Simulation summary

With rev-vdW-DF2//r²SCAN+rVV10, we obtain for the reaction OH* + ethanedithiol → C2H5S2* + H2O (ethanedithiol = 1,2-ethanedithiol) on a-Al2O3 with a surface OH coverage of 7.2 per nm² (1.11 nm² supercell) (remark: r2SCAN+rVV10 missed its lab check on barriers; one patch of a glass that a learned potential made; the slab has a lower form) an activation barrier relative to the adsorbed state of 0.53 eV and an apparent activation energy relative to the separated reactants of -0.46 eV. Calculations on the reaction Ge-H* + SiMe3(NMe2) → Ge-SiMe3* + HNMe2 (ligand exchange on a hydrogen-ended surface) on germanium (100)-(2×1) surface, dimer dangling bonds each saturated by one H (1.28 nm² surface cell) with RPBE//r²SCAN+rVV10 (remark: not checked against measurements) yield an Ea from the adsorbed state of 1.08 eV, a TS energy vs. separated reactants of 1.40 eV, a reverse activation barrier measured from the adsorbed final state of 1.13 eV and an overall energy barrier including desorption (largest rise from any state to a later one) of 1.40 eV. With HSE06-D3(BJ)//r²SCAN+rVV10, we obtain for the reaction C3H9OSi* + H* → C3H10OSi at a full inhibitor layer of chlorotrimethylsilane (bound by SiMe3Cl + H* → SiC3H9* + HCl; 2.5 per nm²) on a-HfO2 with a surface OH coverage of 6.7 per nm² (1.19 nm² supercell) (remark: r2SCAN+rVV10 missed its lab check on layers' densities and losses; one patch of a glass that a learned potential made) an activation energy barrier of 0.80 eV, an E_rxn, adsorbed final state of 0.78 eV, a reaction energy with products at infinite separation of 2.31 eV and a desorption energy E_des of the gas-phase product of 1.53 eV. With HSE06-D3(BJ)//r²SCAN+rVV10, we obtain for the etch step (*Si)SiH3 + HF(g) + H2O(g) → *SiH + H2O(g) + SiH3F(g) (HF breaking the last Si-Si back bond, with H2O as the proton's relay) on Si(111), with one H on each top Si atom (1.15 nm² cell) (remark: r2SCAN+rVV10 missed its lab check on barriers) an Ea (from the adsorbed state) of 1.37 eV, an ETS (relative to separated reactants) of 0.71 eV and an E(TS) − E(adsorbed products) of 1.86 eV. With rev-vdW-DF2//r²SCAN+rVV10, we obtain for the reaction Si2H6(g) → Si2H5* + H* (dissociative adsorption; Si2H5 goes to the C atom and H to the Si atom) at the two atoms of one dimer (bare Si and bare C) on clean Si(001)-(2×1) (2.36 nm² surface cell) (remark: r2SCAN+rVV10 missed its lab check on barriers) an Ea from the adsorbed state of 0.10 eV, a TS energy vs. separated reactants of -0.31 eV, an activation energy of the reverse reaction of 1.97 eV and a ΔE‡_overall, largest rise from any state to a subsequent one of 0.10 eV. Calculations on the reaction WF6 → WF5* + F* (opening one of the surface's Si-O bonds) on amorphous SiO2 with 4.1 OH per nm² (1.45 nm² cell) with r²SCAN+rVV10 (remark: this method missed its lab check on barriers; one patch of a glass that a learned potential made; the slab has a lower form) yield an activation barrier relative to the adsorbed state of 0.85 eV and an apparent activation energy relative to the separated reactants of 0.28 eV. With r²SCAN+rVV10, we obtain for the reaction SiH2(g) + Cl* → SiH2Cl* (insertion in a surface bond) at a surface Ge atom next to Si on Cl-terminated Si(001)-(2×1) (2.36 nm² surface cell) (remark: not checked against measurements; a higher saddle may lie on the way; a lower path may exist) an Ea from the adsorbed state of 1.13 eV and an activation energy of the reverse reaction of 2.50 eV. With r²SCAN+rVV10, we obtain for the etch step *TaCl3 + *Cl → TaCl4(g) (the Ta is an adatom, and takes Cl from the terrace) on Ta(110) at a terrace loading of 3.3 Cl/nm² (1.23 nm² surface cell) (remark: not checked against measurements; a structure isn't fully relaxed; its electronic state is in doubt) an activation energy Ea of 0.94 eV and an Ea,reverse relative to an intermediate of 0.06 eV. Calculations on the etch step *AsH + HBr(g) → Br (on 2 Ga) + *AsH-H (HBr splitting its H-Br bond) on GaAs(100)-(2×2), ending in As dimers with one H each (1.28 nm² surface cell) with RPBE//r²SCAN+rVV10 (remark: not checked against measurements) yield an Ea from the adsorbed state of 0.73 eV, an ETS relative to the separated reactants of 0.82 eV, an activation energy of the reverse reaction of 1.32 eV and a max_(i<j) (Ej − Ei) along the reaction path of 0.82 eV. Calculations on the reaction Ta(NMe2)5 → Ta(NMe2)4* + NMe2* (dissociative adsorption) on bare amorphous InGaZnO4 (1.16 nm² surface cell) with rev-vdW-DF2//r²SCAN+rVV10 (remark: r2SCAN+rVV10 missed its lab check on barriers; one patch of a glass that a learned potential made; other bonds change too) yield an Ea from the adsorbed state of 0.67 eV, a TS energy vs. separated reactants of -1.76 eV, an activation energy of the reverse reaction of 1.39 eV and a ΔE‡_overall, largest rise from any state to a subsequent one of 0.67 eV. With r²SCAN+rVV10, we obtain for the reaction C3H9Si* + H2O → C3H10Si + OH* at a full inhibitor layer of (dimethylamino)trimethylsilane (bound by SiMe3(NMe2) → SiC3H9* + C2H6N*; 1.3 per nm²) on clean C54-TiSi2(001) surface (1.57 nm² supercell) (remark: this method missed its lab check on layers' densities and losses; the slab has a lower form) an activation barrier relative to the adsorbed state of 0.60 eV, an apparent activation energy relative to the separated reactants of -0.10 eV, a ΔE_rxn (separated reactants → adsorbed products) of -1.35 eV, a reaction energy from the separated reactants to the separated products of -0.69 eV and a desorption energy E_des of the gas-phase product of 0.66 eV. Calculations on the reaction Ta(NtBu)(NMe2)3 → Ta(NtBu)(NMe2)2* + NMe2* (Ta(NtBu)(NMe2)3 = (tert-butylimido)tris(dimethylamido)tantalum) on pristine Ru(0001) (1.01 nm² supercell) with r²SCAN+rVV10 (remark: this method missed its lab check on barriers; crowded by its periodic images) yield an activation barrier relative to the adsorbed state of 0.38 eV and an apparent activation energy relative to the separated reactants of -3.64 eV.